Simulation summary

Formula	Space group	System	Method	Work function φ [eV]
Mg2Au4AgAl(11-20) slab	#166	4.5 Å film	r²SCAN	4.3
Ta4NbW(110) slab	#123	4.6 Å film	LDA	4.8